First-principles data

hexagonal La2O3 (P-3m1), vacancy of O next to a vacancy of O, charge -3, spin 3/2, on the O site with 4 La at a mean 2.39 Å and the O site with 4 La at a mean 2.39 Å, about C2h symmetry, nucleus: O with 4 La at 2.34 to 2.44 Å, 4.65 Å from the atom with the most spin, mean of 4 alike by r²SCAN on HSE06 geometries (remark: the ground state is unsure) => Voronoi spin population of the atom 0.029 electrons
cubic diamond (C), Mo$_{C}$ defect, defect charge +1, spin moment 1 μ$_{B}$, 1×10²⁰ defects per cm³, phonon-electron scattering not included by PBEsol (partly with r²SCAN force constants) + T-matrix and Boltzmann transport (remark: the same calculation in r2SCAN missed its lab check on dopants that give free carriers; leaves out scattering by the defect's spin or reorientation; rough, as its electronic state depends on the k-points; sensitive to a small gap between the defect's levels) => mode-averaged phonon-defect scattering rate at ν = 4 THz 110 ns⁻¹, mode-averaged phonon-defect scattering rate at ν = 6 THz 380 ns⁻¹, mode-averaged phonon-defect scattering rate at ν = 8 THz 56 ns⁻¹, mode-averaged phonon-defect scattering rate at ν = 12 THz 140 ns⁻¹, mode-averaged phonon-defect scattering rate at ν = 16 THz 210 ns⁻¹, mode-averaged phonon-defect scattering rate at ν = 24 THz 130 ns⁻¹
CHNH adsorbed on Si/Ti-terminated C54-TiSi2(131) (axes a < b < c) by rev-vdW-DF2 => d(C_ads–Si_surf), shortest 1.85 Å, d(C_ads–Ti_surf), shortest 2.31 Å, d(N_ads–Si_surf), shortest 1.84 Å, d(N_ads–Ti_surf), shortest 2.27 Å, d(C–H) in the adsorbate 1.09 Å, d(C–N) in the adsorbate 1.38 Å
ZnSe (F-43m), slip by 1/6[11-2] on (111), glide-set slip by DFT-r2SCAN => slip vector magnitude 2.313 Å
reaction of Si(NHSiH$_{3}$)$_{2}$F-NHSiH$_{3}$ (SiN cluster model) with liquid water to break the Si-N bond, 3 additional explicit water molecules, pure water, associative mechanism by ωB97M-V/SMD//B3LYP-D4 (remark: this method missed its lab check; ωB97M-V's Si-N barriers are far below those from measured etch rates) => overall free-energy barrier ΔG‡ (25 °C, largest climb from the reactants or any earlier minimum) 68.5 kJ mol⁻¹, log10 of the Eyring rate constant per bond (s⁻¹) in pure water at 25 °C 0.8
GaAs, Cu$_{Ga}$ defect, q = -2, n$_{def}$ = 1 × 10²⁰ cm⁻³, no scattering by free carriers by HSE06 (partly with r²SCAN force constants) + T-matrix and Boltzmann transport (remark: the same calculation in r2SCAN missed its lab check on dopants that give free carriers; the defect's scattering is probably a little low; the change in the bonds probably reaches beyond the atoms calculated) => average phonon-defect relaxation rate 1/τ at 0.5 THz, force-constant change only 0.012 ns⁻¹, average phonon-defect relaxation rate 1/τ at 1 THz, force-constant change only 0.23 ns⁻¹, average phonon-defect relaxation rate 1/τ at 1.5 THz, force-constant change only 2.2 ns⁻¹, average phonon-defect relaxation rate 1/τ at 2 THz, force-constant change only 18 ns⁻¹, average phonon-defect relaxation rate 1/τ at 3 THz, force-constant change only 32 ns⁻¹, average phonon-defect relaxation rate 1/τ at 4 THz, force-constant change only 2.0 ns⁻¹
gas-phase reaction W(O)HF3 → WOF2 + HF by ωB97M-V//PBE0-D3(BJ) (remark: not checked against measurements) => one-step activation enthalpy at 298 K 214.3 kJ mol⁻¹, ΔG‡ (298 K, 1 bar), one step 211 kJ mol⁻¹, ΔG‡ (500 K, 1 bar), one step 209 kJ mol⁻¹, ΔG‡ (700 K, 1 bar), one step 207 kJ mol⁻¹
Cu$_{2}$O(100) with bridging OH at an areal density of 5.6/nm², standing in for copper's native oxide, inhibitor layer of trimethoxy(propyl)silane (bound by Si(nPr)(OMe)3 + H* → SiC5H13O2* + CH4O), 1.43 nm² supercell by r²SCAN+rVV10 (remark: this method missed its lab check on layers' densities and losses; this layer may not form) => coverage-dependent reaction energy per added molecule (0 to 0.7 molecules per nm²) -0.95 eV, coverage-dependent reaction energy per added molecule (0.7 to 1.4 molecules per nm²) -1.00 eV, coverage-dependent reaction energy per added molecule (1.4 to 2.1 molecules per nm²) -0.59 eV, coverage-dependent reaction energy per added molecule (2.1 to 2.8 molecules per nm²) -0.25 eV